When a neutral copper interstitial in trigonal CsMnO6At (space group P312) (27-atom cell, from the pure elements) is calculated with SOGGA, the defect formation enthalpy ΔH_f is 2.13 eV.
When a neutral S vacancy (site 2 of 2) in MgZnS2 (space group Pna21) (32-atom cell, from the pure elements) is calculated with r2SCAN+D3(BJ), the defect formation enthalpy ΔH_f is 4.53 eV.
We ran GGA-PBEsol on a neutral vacant zinc site in tetragonal YPdZnGe2 (space group I-4m2) (25-atom cell, from the pure elements) and found that its defect formation enthalpy ΔH_f is 0.18 eV.
When a neutral nitrogen interstitial in monoclinic CaB2N4H16 (space group C2/m) (69-atom cell, from the pure elements) is calculated with HSE06+D3(BJ) (remark: doubtful: it includes the strain energy of another functional's geometry), the defect formation enthalpy ΔH_f is 0.85 eV.
When a neutral Br interstitial in CsSn2Br5 (space group Fmmm) (32-atom cell, from the pure elements) is calculated with HSE06 hybrid DFT (remark: doubtful: it includes the strain energy of another functional's geometry), the defect formation enthalpy ΔH_f is 1.32 eV.
When a neutral vacant copper site in tetragonal LaCu2Sb2S2O4 (space group I4/mmm) (44-atom cell, from the pure elements) is calculated with PET-OMat-S (machine-learned potential) (remark: doubtful: it includes the strain energy of another functional's geometry), the defect formation enthalpy ΔH_f is 0.91 eV.
When a neutral vacant gallium site (next to 8 Ga and 4 Sc) in tetragonal ScHfGa6 (space group P4/mmm) (32-atom cell, from the pure elements) is calculated with GGA-PBEsol (remark: doubtful), the defect formation enthalpy ΔH_f is 0.82 eV.
When a neutral Se vacancy (site 1 of 3) in Mo2Se3Te (space group Pm) (24-atom cell, from the pure elements) is calculated with rVV10, the defect formation enthalpy ΔH_f is 2.94 eV.
We ran AM05 on a neutral hydrogen interstitial in tetragonal indium(III) arsenide (InAs) (space group P4_2/mnm) (32-atom cell, In-rich) (remark: doubtful: it includes the strain energy of another functional's geometry) and found that its defect formation enthalpy ΔH_f is 1.00 eV.
When a neutral vacant oxygen site (site 3 of 3) in orthorhombic BiGaO3 (space group Pmc2_1) (30-atom cell, from the pure elements) is calculated with SCAN (remark: doubtful: it includes the strain energy of another functional's geometry), the defect formation enthalpy ΔH_f is 4.23 eV.
When a neutral vacant nickel site (site 4 of 4) in monoclinic La3YNi8 (space group Cm) (36-atom cell, from the pure elements) is calculated with BEEF-vdW (remark: doubtful: it includes the strain energy of another functional's geometry), the defect formation enthalpy ΔH_f is 1.68 eV.
We ran GGA-PBEsol on a neutral selenium interstitial in hexagonal Ti4C2AsSe (space group P-6m2) (32-atom cell, from the pure elements) and found that its defect formation enthalpy ΔH_f is 4.68 eV.
We ran r2SCAN+rVV10 on a neutral vacant chlorine site (2-fold site) in triclinic GeFCl (space group P1) (36-atom cell, from the pure elements) (remark: doubtful: it includes the strain energy of another functional's geometry) and found that its defect formation enthalpy ΔH_f is 3.30 eV.
We ran GGA-PBEsol on a neutral vanadium-on-tungsten antisite in cubic V3W (space group Fm-3m) (32-atom cell, W-rich) and found that its defect formation enthalpy ΔH_f is 0.26 eV.
When a neutral vacant aluminum site (next to 8 Al, 3 Ti and 1 W) in monoclinic TiNbWAl9 (space group Cm) (36-atom cell, from the pure elements) is calculated with DFT-LDA (remark: doubtful: it includes the strain energy of another functional's geometry), the defect formation enthalpy ΔH_f is 2.32 eV.
When a neutral In vacancy (next to 4 P) in In3Al2NP4 (space group Cm) (30-atom cell, from the pure elements) is calculated with HSE06 hybrid DFT (remark: doubtful: it includes the strain energy of another functional's geometry), the defect formation enthalpy ΔH_f is 4.38 eV.